Calculated properties

rev-vdW-DF2 run on MoW3S4Te4 in Pm finished: formation enthalpy = -0.50 eV per atom
PBE+D3(BJ) run on CdHgS2 in P3m1, (11-20) surface, 6.3 Å film finished: valence band maximum below the vacuum level = 5.94 eV
LDA run on C, two-dimensional crystal (remark: doubtful) finished: vacuum work function = 4.55 eV
LAK run on Al3BP4 in P-43m finished: E_mix (ref. BP and AlP, both F-43m) = 178.6 meV per atom
PBEsol+D3 run on ordered Cd0.5Hg0.5Br2 in C2/m, two-dimensional crystal, 2-layer stack finished: calculated E_gap = 2.06 eV
PBE+D3 run on LiSbSe2, two-dimensional crystal, at an in-plane biaxial strain of +1% finished: calculated HOMO-LUMO energy gap ΔEHL = 0.142 eV
LDA run on AlInNSb (11-20) surface in P3m1, 3.9 Å thin film finished: E_vac − E_CBM = 3.83 eV
PBE+D3(BJ) run on antifluorite K2O in Fm-3m, (110) surface, 11.2 Å film finished: calculated minimum direct band gap = 1.200 eV
PBE run on CaC2 (001) surface in Cmcm, 4.8 Å thin film finished: mean nearest-neighbour distance = 1.744 Å, geometric slab thickness excluding atomic radii = 3.529 Å, shortest interatomic distance d_min = 1.336 Å
LDA run on GaAlIn3Y3N8 in Cm finished: average bond length from Y to its 6 closest atoms = 2.346 Å
MACE-MPA-0 (machine-learned potential) run on Bi2NiPd (11-20) surface in P-3m1, 8.5 Å thin film finished: E_surf = 0.67 J m⁻²
PBE run on Ga4In2PAs5 in Pm finished: unit-cell parameter a = 7.195 Å, b-axis lattice constant = 4.139 Å, lattice constant c = 10.13 Å